First-principles data

DD-r2SCANH run on Ta2W2O11 (space group R-3m, no. 166), Ta-site Hf, on 1 of 4 sublattice sites finished: calculated maximum gap around the Fermi energy = 4.084 eV, calculated gap between the highest occupied and lowest unoccupied levels = 0.000 eV, net spin magnetisation per cell = 1 μ_B, max. atomic spin moment ms = 0.344 μ_B
r2SCANh run on Ba6Al3InO12 (space group Amm2, no. 38) finished: calculated band gap = 2.43 eV
HSE12s run on ZrTaW2C4 (space group P21/m, no. 11), (010) surface plane, 7.8 Å thin film finished: calculated band gap = 0.00 eV
DFT-PBEsol run on Sc4AsSe4 (space group I4/m, no. 87) finished: lowest Γ-point phonon frequency excluding acoustic modes (imaginary reported as negative) = 87.04 1/cm
r2SCAN+rVV10 run on Rb2GeCl4Br2 (space group I4/mmm, no. 139), Cl-site Te, on 1 of 16 sublattice sites finished: energy of substitution = 2.92 eV
MACE-MPA-0 (machine-learned potential) run on Sn2GeSi3C2 (space group Pmm2) (remark: doubtful: it relaxed to a cell whose proportions differ from the given one's by over 8%) finished: E_mix (ref. Ge3Si3C2 and Sn3Si3C2, both Pmm2) = 17.31 meV per atom
DFT-PBEsol run on Li2SrSe2 (space group P-3m1), (11-20) surface, 8.6 Å film finished: CBM depth below vacuum = 2.11 eV
DFT-HSE06 run on ZrNb3CN3 (space group P3m1, no. 156), (11-20) surface plane, 4.6 Å thin film (remark: doubtful: it includes the strain energy of another functional's geometry) finished: surface energy per unit area = 2.78 J/m^2
DFT-r2SCAN run on CdHgS2 (space group Pna21, no. 33) finished: calculated maximum gap around the Fermi energy = 0.717 eV, calculated gap between the highest occupied and lowest unoccupied levels = 0.717 eV
rMS-RPBEl run on Nb2Mo3 (space group R-3m, no. 166), (11-20) surface plane, 9.0 Å thin film finished: vacuum work function = 4.25 eV
DFT-r2SCAN run on Ca2LaCu4Ga2 (space group C2/m, no. 12), (110) surface plane, 7.8 Å thin film finished: density of states within about 0.2 eV of the Fermi energy = 0.622 states/eV per atom
PET-MAD-S 1.6 (machine-learned potential) run on LaRhNP (space group P4/nmm) finished: Voigt–Reuss–Hill shear modulus = 75.97 GPa, polycrystalline Young's modulus (Hill) = 194.3 GPa, elastic stiffness constant C11 = 218.3 GPa, elastic stiffness constant C12 = 94.39 GPa, elastic stiffness constant C13 = 101.6 GPa, elastic stiffness constant C33 = 303.1 GPa
DFT-PBEsol run on Ir3Ge (space group I4/mcm, no. 140), Ir-site Ru (12-fold site), with 4.17% ruthenium finished: density of states within about 0.4 eV of the Fermi energy = 0.689 states/eV per atom
DFT-HSE06 run on Ta8Nb3 (space group C2/m), (110) surface, 13.3 Å film (remark: doubtful: it includes the strain energy of another functional's geometry) finished: surface energy per unit area = 2.71 J/m^2
DFT-r2SCAN run on strontium dialuminate (space group C2/c, no. 15), Sr-site K, on 1 of 4 sublattice sites finished: net spin magnetisation per cell = 1 μ_B, max. atomic spin moment ms = 0.444 μ_B
DFT-PBEsol run on Ru3CuAl2 (space group P-3m1, no. 164), (11-20) surface plane, 6.3 Å thin film finished: surface energy per unit area = 2.46 J/m^2
DFT-r2SCAN run on YNiIn (space group P-62m, no. 189), (10-10) surface plane, 6.4 Å thin film (remark: doubtful) finished: density of states within about 0.2 eV of the Fermi energy = 0.987 states/eV per atom
DFT-PBEsol run on Y4Au3Zn (space group P4/mmm, no. 123), (110) surface plane, 5.0 Å thin film finished: surface energy per unit area = 1.15 J/m^2
DFT-r2SCAN run on Zr2TiN (space group P63/mmc, no. 194), (11-20) surface plane, 6.3 Å thin film finished: calculated band gap = 0.00 eV
DFT-PBEsol run on Ag7Cu2 (space group P-1, no. 2), (100) surface plane, 14.4 Å thin film (remark: doubtful: a label or description may not fit the structure that was computed) finished: surface energy per unit area = 1.29 J/m^2
DFT-HSE06 run on SrVO3 (space group P21/m, no. 11), vanadium-site Sb, on 1 of 6 sublattice sites (remark: doubtful) finished: calculated maximum gap around the Fermi energy = 1.536 eV
DFT-r2SCAN run on AgIn3P2Te2 (space group P-4m2, no. 115), P-site Ge, with 25% germanium finished: calculated maximum gap around the Fermi energy = 0.408 eV, calculated gap between the highest occupied and lowest unoccupied levels = 0.000 eV
DFT-PBEsol run on tetragonal diiron boride, (101) surface plane, 4.8 Å thin film finished: average nearest-neighbour interatomic distance = 2.049 Å, film thickness (nucleus to nucleus) = 3.590 Å, shortest interatomic distance = 1.987 Å
DFT-r2SCAN run on MgIr2In (space group Fm-3m, no. 225), (110) surface plane, 11.1 Å thin film finished: calculated band gap = 0.00 eV